DFT results

Within DFT (LDA), rhombohedral BiCu2CsCl6 (space group R-3, No. 148) (uniaxial strain ∥ [0001]: -2%) is found to have an energy relative to the unstrained structure of 0.419 meV/atom and a σ (uniaxial, tension positive) of -0.210 GPa.
Within PET-OMat-S (machine-learned potential), monoclinic InAuTe4 (space group C2/m, No. 12) (+1.5% (001) biaxial strain) is found to have an energy relative to the unstrained structure of 2.141 meV/atom and a half-trace of the in-plane stress tensor (compression negative) of 0.750 GPa.
Within DFT-r2SCAN, PbHfO3 (space group R3m) (-1.5% biaxial strain in the (0001) plane) is found to have an energy relative to the unstrained structure of 6.479 meV/atom and a half-trace of the in-plane stress tensor (compression negative) of -4.696 GPa.
monoclinic GaB3Sb2As2 (space group Cm, No. 8) (+2% [010] uniaxial strain, lateral dimensions fixed) was studied in DFT-r2SCAN, where its energy relative to the unstrained structure equals 4.320 meV/atom and its σ (uniaxial, tension positive) equals 3.731 GPa.
trigonal SnZr2S2Se4 (space group P3m1, No. 156) (uniaxial strain ∥ [11-20]: -1.2%) was studied in DFT (LDA), where its energy relative to the unstrained structure equals 1.269 meV/atom and its σ (uniaxial, tension positive) equals -1.371 GPa.
cubic Si3N4 (sheared by +3.6% between the [001] and [110] axes) was studied in DFT (LDA), where its energy relative to the unstrained structure equals 11.32 meV/atom and its τ equals 12.30 GPa.
Within DFT-r2SCAN, wurtzite InN (space group P63mc, No. 186) (sheared by +1.5% between the [1-100] and [0001] axes) is found to have an energy relative to the unstrained structure of 0.552 meV/atom and a τ of 0.757 GPa.
Within HSE12s, tetragonal Al2PdIr2FeTi2 (space group P-4m2, No. 115) (+2% biaxial strain in (001), no Poisson relaxation) (remark: doubtful) is found to have an energy relative to the unstrained structure of 14.58 meV/atom and a half-trace of the in-plane stress tensor (compression negative) of 7.576 GPa.
Within DFT-HSE06, Ga3Al3P2Sb4 (space group P3m1) (-1.5% uniaxial strain along [11-20]) (remark: doubtful: the k-mesh, or the interpolation on it, may be too coarse) is found to have an energy relative to the unstrained structure of 2.196 meV/atom and a σ (uniaxial, tension positive) of -1.722 GPa.
Within DFT-PBEsol, tetragonal Ga2MgSiN4 (space group I-42m, No. 121) (-3% (001) biaxial strain) is found to have an energy relative to the unstrained structure of 14.84 meV/atom and a half-trace of the in-plane stress tensor (compression negative) of -7.413 GPa.
γ-GaSe (space group R3m, No. 160) (+2% [1-100] uniaxial strain, lateral dimensions fixed) was studied in rVV10, where its energy relative to the unstrained structure equals 2.677 meV/atom and its σ (uniaxial, tension positive) equals 1.643 GPa.
ScAlPAs (space group R3m) (-0.5% biaxial strain in the (11-20) plane) was studied in r²SCAN+D3(BJ)-ATM, where its energy relative to the unstrained structure equals 0.447 meV/atom and its half-trace of the in-plane stress tensor (compression negative) equals -0.591 GPa.
Within WC, cubic Mg2Si (space group Fm-3m, No. 225) (uniaxial strain ∥ [111]: +2%) is found to have an energy relative to the unstrained structure of 2.662 meV/atom and a σ (uniaxial, tension positive) of 2.002 GPa.
tetragonal ordered Mg0.5Zn0.5Te (space group I-42d, No. 122) (+0.5% (110) biaxial strain) was studied in DFT-PBEsol, where its energy relative to the unstrained structure equals 0.331 meV/atom and its half-trace of the in-plane stress tensor (compression negative) equals 0.347 GPa.
Si3Ge2Sn (space group I-4m2) (-3.6% uniaxial strain along [001]) was studied in DFT-r2SCAN, where its energy relative to the unstrained structure equals 9.685 meV/atom and its σ (uniaxial, tension positive) equals -3.549 GPa.
hexagonal CuSrGe (space group P63/mmc, No. 194) (+1.6% biaxial strain in (11-20), no Poisson relaxation) was studied in PET-MAD-S 1.6 (machine-learned potential), where its energy relative to the unstrained structure equals 4.586 meV/atom and its half-trace of the in-plane stress tensor (compression negative) equals 1.908 GPa.
Within DFT-r2SCAN, KInCl3 (space group R3) (+1% biaxial strain in the (0001) plane, other dimensions held) is found to have an energy relative to the unstrained structure of 0.935 meV/atom and a half-trace of the in-plane stress tensor (compression negative) of 0.465 GPa.
cubic FeNbSb (space group F-43m, No. 216) (-1% (001) biaxial strain) was studied in DFT-PBEsol, where its energy relative to the unstrained structure equals 4.458 meV/atom and its half-trace of the in-plane stress tensor (compression negative) equals -3.975 GPa.
Ag4Cl3Br (space group I-42m) (-1.5% uniaxial strain along [001]) was studied in GFN1-xTB (tight binding), where its energy relative to the unstrained structure equals 0.194 meV/atom and its σ (uniaxial, tension positive) equals -0.138 GPa.
titanite-type CaGe2O5 (space group C2/c) (-1% biaxial strain in the (001) plane) was studied in DFT-r2SCAN, where its energy relative to the unstrained structure equals 1.964 meV/atom and its half-trace of the in-plane stress tensor (compression negative) equals -2.801 GPa.
monoclinic Sr5BaSSe3Te2 (space group Cm, No. 8) (uniaxial strain ∥ [100]: -0.8%) was studied in SevenNet-0 (machine-learned potential), where its energy relative to the unstrained structure equals 0.409 meV/atom and its σ (uniaxial, tension positive) equals -0.486 GPa.
tetragonal YbCs2Cl4 (space group I4/mmm, No. 139) (+1.5% (001) biaxial strain) was studied in SevenNet-0+D3(BJ) (machine-learned potential), where its energy relative to the unstrained structure equals 2.257 meV/atom and its half-trace of the in-plane stress tensor (compression negative) equals 0.670 GPa.
Rh2O3(II)-type In2O3 (-1.5% (010) biaxial strain) was studied in DFT-PBEsol, where its energy relative to the unstrained structure equals 5.021 meV/atom and its half-trace of the in-plane stress tensor (compression negative) equals -4.423 GPa.
rhombohedral ZnCd2BeS4 (space group R3m, No. 160) (uniaxial strain ∥ [11-20]: -1.2%) was studied in DFT-PBEsol, where its energy relative to the unstrained structure equals 0.593 meV/atom and its σ (uniaxial, tension positive) equals -0.774 GPa.
Within r²SCAN+D3(BJ), monoclinic InSe (space group C2/m) (+2.25% shear strain between [010] and [100]) is found to have an energy relative to the unstrained structure of 1.048 meV/atom and a τ of 0.553 GPa.
Within DFT-r2SCAN, monoclinic ordered Ga0.25Al0.75N (space group C2/m, No. 12) (-1.5% (001) biaxial strain) is found to have an energy relative to the unstrained structure of 7.405 meV/atom and a half-trace of the in-plane stress tensor (compression negative) of -9.307 GPa.
antifluorite Ca2Ge (-1.5% (001) biaxial strain) was studied in PET-OMat-S (machine-learned potential), where its energy relative to the unstrained structure equals 3.746 meV/atom and its half-trace of the in-plane stress tensor (compression negative) equals -1.277 GPa.
Within SevenNet-l3i5 (machine-learned potential), orthorhombic BiInO4 (space group Cmmm, No. 65) (+1.5% biaxial strain in (001), no Poisson relaxation) is found to have an energy relative to the unstrained structure of 4.911 meV/atom and a half-trace of the in-plane stress tensor (compression negative) of 3.622 GPa.
Within SCAN, tetragonal Bi2O2Se (space group I4/mmm, No. 139) (sheared by +3.6% between the [100] and [001] axes) is found to have an energy relative to the unstrained structure of 0.793 meV/atom and a τ of 0.416 GPa.
monoclinic Ga2Se2S (space group Cm, No. 8) (-4.5% (100) biaxial strain) was studied in PET-OMAD-S+D3(BJ) (machine-learned potential), where its energy relative to the unstrained structure equals 41.67 meV/atom and its half-trace of the in-plane stress tensor (compression negative) equals -7.397 GPa.
S (space group P3221) (+1.5% uniaxial strain along [0001], other dimensions held) was studied in r²SCAN+D3(BJ), where its energy relative to the unstrained structure equals 2.343 meV/atom and its σ (uniaxial, tension positive) equals 2.095 GPa.
Within mBEEF, SrCa2As2 (space group P-3m1) (+1.2% biaxial strain in the (0001) plane) is found to have an energy relative to the unstrained structure of 2.077 meV/atom and a half-trace of the in-plane stress tensor (compression negative) of 0.904 GPa.